Simulation summary

Calculations on Al(CH3)3 adsorbed on Al/Sc-terminated Al3Sc(111) precovered with 10.3 Sc per nm² (1.16 nm² cell) with rev-vdW-DF2 (remark: the surface itself rearranges; the program warned about an electronic state) yield a nearest-neighbour Al_ads–Sc_surf distance of 2.76 Å, a nearest-neighbour C_ads–Sc_surf distance of 2.31 Å and an Al–C bond distance in the adsorbate of 2.15 Å.